First-principles data

Within HSE06 on r2SCAN+rVV10 geometries, a free-standing (001) slab of tetragonal (P42/nmc) Hf0.5Zr0.5O2 with 6 cation layers (indexed on a 3.6 × 3.6 × 5.2 Å cell, Hf and Zr in alternate planes, at +1.5% biaxial strain, bare, held to its symmetry) (remark: not checked against measurements) is found to have an energy of the equally strained crystal that it was cut from relative to the bulk monoclinic (P21/c) phase without strain of 156.0 meV per cation. Within one-shot HSE06 on r2SCAN+rVV10 orbitals and geometries, a free-standing (011) slab of polar orthorhombic (Pca21) HfO2 with 8 cation layers (polar axis c, at +1.5% biaxial strain, bare) (remark: not checked against measurements) is found to have an energy of the equally strained crystal that it was cut from relative to the bulk monoclinic (P21/c) phase without strain of 87.1 meV per cation. a free-standing (001) film of 6 cation layers cut from polar orthorhombic (Pca21) ZrO2 (polar axis c, at -3% biaxial strain, bare, faces named by its polarization as cut) was studied in LDA on r2SCAN+rVV10 geometries (remark: not checked against measurements), where its energy of the equally strained crystal that it was cut from relative to the bulk monoclinic (P21/c) phase without strain equals 74.6 meV per cation.